Calculated properties

Q: What does DFT-HSE06 give for orthorhombic cesium lead bromide?
A: The calculated bandgap energy is 3.72 eV.